Computed values

Formula & System & Theory & Remark & Energy of the transition state relative to the gas-phase reactant [eV] \\
\hline
formation of Mo(CH$_3$NCH$_2$)(N(CH$_3$)$_2$)3* and H* from Mo(N(CH$_3$)$_2$)4* on the (110) surface of Mo with Si preadsorbed at an areal density of 11.4 nm⁻² & surface cell area 1.75 nm² & RPBE//rev-vdW-DF2 & - & 1.07 \\
reaction Ru(acac)2(CO)2* → Ru(acac)(CO)2* + acac* on Ru(0001) precovered with 5.7 NH per nm² & 1.59 nm² cell, acac: acetylacetonate & RPBE//rev-vdW-DF2 & any barrier to entering the layer is left out; DFT didn't follow the whole path & 1.89 \\